First-principles data

Task: estimate the DFT-PBEsol result for Cs4RbAuO2Te in P4/mmm (on the lattice of Cs4RbAuO2Se).
Answer: Voigt–Reuss–Hill shear modulus 9.26 GPa, modulus of elasticity (Hill average) 24.67 GPa, single-crystal elastic constant C11 43.20 GPa, single-crystal elastic constant C12 10.64 GPa and single-crystal elastic constant C13 14.83 GPa